Calculated properties

Formula, Space group, Functional, Calculated Eg [eV], lab value
In1 Mg1 N1, "R-3m, No. 166", r²SCAN, 0.62, -
Bi2 O5 Sn2, "P-4m2, No. 115", r²SCAN+rVV10, 0.00, -
Hg4PoTe3, P3121, r²SCAN+rVV10, 0.58, -
Al7 F17 O2, "C2, No. 5", DD-RSH-CAM, 11.90, -
Sc2O3, R-3c, HSE, 6.03, "Sc2O3 (bixbyite, Ia-3): band gap = 6.3 eV"
Mo3 V5 Zr4, "P-6m2, No. 187", r²SCAN, 0.00, -
Na4WSe4S, P21, r²SCAN, 1.41, -
Au1 Ge1 Mo1 P3, "R3m, No. 160", HSE, 0.93, -
Bi1 Cu1 O2, "R-3m, No. 166", r²SCAN+rVV10, 0.71, -
Ba1 Li1 Nb1 Te4, "I-4, No. 82", r²SCAN+rVV10, 0.55, -
Ca3 Cu2 Ru1, "Pnma, No. 62", r²SCAN, 0.00, -
MgRu2Te5, Pnnm, r²SCAN+rVV10, 0.00, -
Bi1 Ir1 O3, "C2/c, No. 15", r²SCAN+rVV10, 0.00, -
Cu1 Hf1 O5 Sn1, "P3m1, No. 156", r²SCAN+rVV10, 0.00, -
Ac3BiS3, R3c, HSE, 1.14, -
MgSi2Se5, P21, r²SCAN+rVV10, 1.67, -
As1 Ba1 F1 Mg1, "R-3m, No. 166", r²SCAN+rVV10, 1.99, -
B3 Lu1 O6, "Pca21, No. 29", HSE, 7.68, -
AgAlTe2 (silver aluminum ditelluride), "I-42d, No. 122", r²SCAN+rVV10, 1.71, "band gap = 2.27 eV (chalcopyrite, 300 K)"
Al1 Mn4 Ti4, "R-3, No. 148", r²SCAN, 0.00, -
Cu1 F1 Mn1 O5 W1, "Pna21, No. 33", r²SCAN+U, 0.74, -
Bi1 Co1 S5 Y1, "P21, No. 4", r²SCAN+rVV10, 0.00, -
CrReF7, P21, r²SCAN+U+rVV10, 0.00, -
Zr2WN4, P-1, HSE, 0.54, -